Compound & System & Method & Remark & Result \\
\hline
a 6-atom Ag cluster on α-cristobalite SiO2(101) with 4.9 single silanols per nm² & lowest flat-lying form & r²SCAN+rVV10 & the flat form isn't level & minimum Ag-Ag interatomic distance in the cluster 2.64 Å; shortest adsorbate–H(surface) distance 2.31 Å; cluster net charge from Bader analysis 0.16 e; cluster net spin magnetic moment from Hirshfeld analysis 0.0 Bohr magnetons; E$_{adh}$ (vs. isolated cluster at its as-adsorbed geometry, positive if bound) 1.54 eV \\
the reaction Si3H8* + Cl* → SiH3SiH2SiH2* + HCl* on Si-terminated Mo3Si(110) & - & harmonic transition-state theory on RPBE//rev-vdW-DF2 & - & log10 of the forward rate constant in s⁻¹ at 200 °C, per site at unit coverages 0.9; log10 of the forward rate constant in s⁻¹ at 300 °C, per site at unit coverages 3.0; log10 of the forward rate constant in s⁻¹ at 400 °C, per site at unit coverages 4.5 \\
CH3N adsorbed on Mo/N-terminated β-Mo2N(001) & - & rev-vdW-DF2 & - & Bader charge on the adsorbate (net) -0.90 e; ΔΦ upon adsorption (1 adsorbate per 1.08 nm²) -0.25 eV; wavenumber of the stiffest harmonic adsorbate mode 2949 cm-1 \\
0.463 at.% Ga-substituted Ge (Fd-3m, impurity density 2.0×10²⁰ cm⁻³) & periodically repeated neutral dopants, lattice constants fixed at the undoped r2SCAN values, no SOC, L-point conduction band edge & TASK on r²SCAN geometries & the same calculation in HSE06 missed its lab check; the band edge that is followed isn't the host's outermost in this method & computed band gap change of the undoped host at the same hole concentration in a jellium background 0.002 eV \\
unsupported (001) slab of rutile TiO$_{2}$ (space group P42/mnm) containing 10 cation layers & 2×2 slab model with a 84 Å² cross section, 4 H$_{2}$O added to each of its two faces & one-shot HSE06 on r²SCAN+rVV10 orbitals and geometries & not checked against measurements; sensitive to the arrangement of H & ionisation energy minus that of the adsorbate-free film (taken from the bulk valence band edge, mean of both sides) 0.63 eV \\
Al(CH3CH(CH2)CH3)Cp adsorbed on Al/Ni-terminated NiAl(110) & - & rev-vdW-DF2 & this method missed its lab check & E$_{form}$ (ref. Al(s), CH$_{4}$(g), H$_{2}$(g)) 7.00 eV \\
gas-phase reaction HN(CH3)2 + SiF(OSiH3)3 → HF + Si(OSiH3)3(N(CH3)2) & second reactant: a molecular model of a fluoride; surface modeled: silica & PW6B95-D3(BJ)//ωB97X-D3(BJ) & not checked against measurements & enthalpy of reaction at 298 K 80.5 kJ mol⁻¹ \\
clean Pt(111) & dimethylbis(methylcyclopentadienyl)hafnium adsorbed, at a gas pressure of 10 Pa, in a 1.07 nm² simulation cell & transition-state theory on optB88-vdW//r²SCAN+rVV10 & not checked against measurements; a lower, reacted state exists; its electronic state is in doubt & log10(equilibrium coverage) of the molecularly adsorbed species at 250 °C, as a fraction of sites and with reactions neglected 0.0 \\
dissociative electron ionisation of an isolated TiF$_{3}$(NH$_{3}$) molecule giving neutral TiF$_{2}$(NH$_{3}$), F⁺ and 2 outgoing electrons & - & ωB97M-V//ωB97X-D3(BJ) & not checked against measurements & thermochemical reaction threshold ΔE(0 K) 23.54 eV \\
β-silicon nitride & C-C pair (C$_{Si}$–C$_{N}$), charge +1, on the N site with 3 Si at 1.73 Å, atom: C with 3 N at 1.50 to 1.55 Å and 1 C at 1.68 Å, part of the defect & PBEsol ΔSCF on r²SCAN geometries & such values missed their lab check & C 1s core-level shift with respect to C_Si in the 0 charge state -0.17 eV \\
gas-phase bond fission of MoO$_{2}$FCl yielding MoO$_{2}$Cl + F & - & PBE0-D3(BJ)//ωB97X-D3(BJ) & not checked against measurements & BDE(0 K) 5.47 eV \\
a shorted capacitor of wurtzite AlN (0001) between NiAl(110) electrodes & 8 cation planes thick, CsCl-type NiAl strained to fit the film, abrupt single-domain model, at the interface that the polarization points toward & r²SCAN+rVV10 & not checked against measurements; the electrode is strained by up to 6.0% & surface density of contacts between the film's Al and the electrode's Ni 12.0 per nm²; closest Al(film)···Ni(electrode) contact 2.45 Å; average Al(film)–Ni(electrode) contact distance 2.56 Å; Al(film)–Al(electrode) contacts per unit interface area 4.8 per nm²; shortest contact length between film Al and electrode Al atoms 2.89 Å; average aluminum–aluminum contact distance between the film and the electrode 2.90 Å \\